First-principles data

crystal  theory  static permittivity  binding of H2O [kJ/mol]  density [g/cm³]
cancrinite-type SiO₂ containing 3 CF₂ bridges  Ours   (rVV10)  3.51  33.0  1.95